Calculated properties

| Compound | Space group | Method | Incompressibility [GPa] |
|---|---|---|---|
| spinel MnCr2S4 | Fd-3m | r2SCAN | 88 |
| Au2(SeO3)2(SeO4) | Cmc21 | r²SCAN+rVV10 | 43 |
| Na$_2$LiAlP$_2$ (sodium lithium aluminum phosphide) | Cmce | r2SCAN | 44 |
| Ba$_3$Au$_4$Si$_4$ (barium gold silicide) | C2/m | r2SCAN | 66 |